Simulation summary

Calculations on rhombohedral Sr2Ag12Al5 (R-3m, #166) with r²SCAN yield an average volume per atom of 19 A^3/atom.